Simulation summary

An isolated [2-1-10] wire in vacuum, 0.85 nm in diameter, of trigonal Ni2Al3 [P-3m1, no. 164] (periodic Al10Ni7 cell of 17 atoms, current parallel to the wire, at 300 K) was studied in PBEsol on rescaled r²SCAN geometries (remark: not checked against measurements), where its ballistic conductance for a Fermi level shift of -0.2 eV equals 3.57 G₀, its ballistic conductance for a Fermi level shift of -0.1 eV equals 3.37 G₀, its ballistic conductance for a Fermi level shift of +0.1 eV equals 4.69 G₀ and its ballistic conductance for a Fermi level shift of +0.2 eV equals 5.07 G₀.

Within r²SCAN, an isolated [2-1-10] wire in vacuum, 0.74 nm in diameter, of trigonal Cu2Al3 [P-3m1, no. 164] (periodic Al7Cu5 cell of 12 atoms, current parallel to the wire, at 300 K) (remark: not checked against measurements; partly reconstructed from the ideal cut) is found to have a G_ball of 5.50 G₀, a ballistic electrical conductance divided by cross-section area of 1.00 ×10¹⁵ S/m², a ballistic conductance per unit area relative to bulk of 1.83 and a (σ/τ)/(σ/τ)_bulk at equal constant τ of 1.88.

An isolated [110] wire in vacuum, 0.99 nm in diameter, of cubic OsAl [Pm-3m, no. 221] (periodic Al12Os12 cell of 24 atoms, current parallel to the wire, at 300 K) was studied in PBEsol on rescaled r²SCAN geometries (remark: not checked against measurements; partly reconstructed from the ideal cut; very sensitive to the Fermi level), where its G_ball equals 1.75 G₀, its ballistic electrical conductance divided by cross-section area equals 0.178 ×10¹⁵ S/m², its ballistic conductance per unit area relative to bulk equals 0.130 and its (σ/τ)/(σ/τ)_bulk at equal constant τ equals 0.0331.

An isolated [100] wire in vacuum, 1.49 nm in diameter, of tetragonal Al3Hf [I4/mmm, no. 139] (D0₂₂ phase, 40 atoms per 1D cell, Al30Hf10, 300 K, j ∥ wire axis) was studied in r²SCAN (remark: not checked against measurements; partly reconstructed from the ideal cut; magnetic here, unlike the bulk, perhaps spuriously; functionals differ widely on its moments), where its ballistic conductance for a Fermi level shift of -0.2 eV equals 6.79 G₀, its ballistic conductance for a Fermi level shift of -0.1 eV equals 5.82 G₀, its ballistic conductance for a Fermi level shift of +0.1 eV equals 6.31 G₀ and its ballistic conductance for a Fermi level shift of +0.2 eV equals 6.36 G₀.

Within r²SCAN, a free-standing 0.47 nm diameter [100] nanowire of OsSi [Pm-3m] (4 atoms per repeat, as Os2Si2, 300 K, current along the wire) (remark: not checked against measurements; magnetic here, unlike the bulk, perhaps spuriously; another spin state competes) is found to have a ballistic conductance for a Fermi level shift of -0.2 eV of 3.53 G₀, a ballistic conductance for a Fermi level shift of -0.1 eV of 3.57 G₀, a ballistic conductance for a Fermi level shift of +0.1 eV of 3.01 G₀ and a ballistic conductance for a Fermi level shift of +0.2 eV of 3.65 G₀.

Within r²SCAN, a free-standing 1.54 nm diameter [110] nanowire of Ta [Im-3m] (48 atoms per repeat, 300 K, current along the wire) (remark: not checked against measurements; magnetic here, unlike the bulk, perhaps spuriously; functionals differ widely on its moments) is found to have a ballistic conductance for a Fermi level shift of -0.2 eV of 9.35 G₀, a ballistic conductance for a Fermi level shift of -0.1 eV of 9.03 G₀, a ballistic conductance for a Fermi level shift of +0.1 eV of 9.45 G₀ and a ballistic conductance for a Fermi level shift of +0.2 eV of 9.59 G₀.

An isolated [10-10] wire in vacuum, 1.49 nm in diameter, of hexagonal tungsten carbide [P-6m2, no. 187] (periodic W42C42 cell of 84 atoms, current parallel to the wire, at 300 K) was studied in PBEsol on rescaled r²SCAN geometries (remark: not checked against measurements; functionals differ widely on its moments; the k-mesh may miscount a channel), where its G_ball equals 4.37 G₀, its ballistic electrical conductance divided by cross-section area equals 0.196 ×10¹⁵ S/m², its ballistic conductance per unit area relative to bulk equals 0.648 and its (σ/τ)/(σ/τ)_bulk at equal constant τ equals 0.177.

An isolated [111] wire in vacuum, 2.15 nm in diameter, of cubic scandium trialuminide [Pm-3m, no. 221] (periodic Al113Sc38 cell of 151 atoms, current parallel to the wire, at 300 K) was studied in r²SCAN (remark: not checked against measurements; the k-mesh may miscount a channel), where its ballistic conductance for a Fermi level shift of -0.2 eV equals 9.52 G₀, its ballistic conductance for a Fermi level shift of -0.1 eV equals 8.07 G₀, its ballistic conductance for a Fermi level shift of +0.1 eV equals 8.12 G₀ and its ballistic conductance for a Fermi level shift of +0.2 eV equals 7.97 G₀.

A free-standing 1.48 nm diameter [100] nanowire of CuAl2 [I4/mcm] (72 atoms per repeat, as Al48Cu24, 300 K, current along the wire) was studied in PBEsol on rescaled r²SCAN geometries (remark: not checked against measurements; partly reconstructed from the ideal cut), where its ballistic conductance for a Fermi level shift of -0.1 eV equals 11.0 G₀.

A free-standing 0.96 nm diameter [2-1-10] nanowire of Pd2Si [P-62m] (33 atoms per repeat, as Pd22Si11, 300 K, current along the wire) was studied in PBEsol + non-self-consistent spin-orbit coupling on rescaled r²SCAN geometries (remark: not checked against measurements; partly reconstructed from the ideal cut), where its G_ball equals 2.80 G₀, its ballistic electrical conductance divided by cross-section area equals 0.304 ×10¹⁵ S/m², its ballistic conductance per unit area relative to bulk equals 0.871 and its (σ/τ)/(σ/τ)_bulk at equal constant τ equals 0.274.

An isolated [0001] wire in vacuum, 0.46 nm in diameter, of hexagonal rhenium [P6_3/mmc, no. 194] (5 atoms per unit cell, T = 300 K, transport along the wire axis) was studied in r²SCAN (remark: not checked against measurements; the relaxation wasn't fully converged; magnetic here, unlike the bulk, perhaps spuriously; a lower magnetic state may have been missed), where its ballistic conductance for a Fermi level shift of -0.2 eV equals 0.709 G₀, its ballistic conductance for a Fermi level shift of -0.1 eV equals 0.360 G₀, its ballistic conductance for a Fermi level shift of +0.1 eV equals 0.669 G₀ and its ballistic conductance for a Fermi level shift of +0.2 eV equals 2.72 G₀.

A free-standing 1.16 nm diameter [2-1-10] nanowire of Ti [P63/mmc] (18 atoms per repeat, 300 K, current along the wire) was studied in PBEsol on rescaled r²SCAN geometries (remark: not checked against measurements; partly reconstructed from the ideal cut; a lower magnetic state may have been missed; another spin state competes), where its G_ball equals 9.35 G₀, its ballistic electrical conductance divided by cross-section area equals 0.699 ×10¹⁵ S/m², its ballistic conductance per unit area relative to bulk equals 1.07, its (σ/τ)/(σ/τ)_bulk at equal constant τ equals 0.631 and its majority-spin fraction of the ballistic conductance equals 42 %.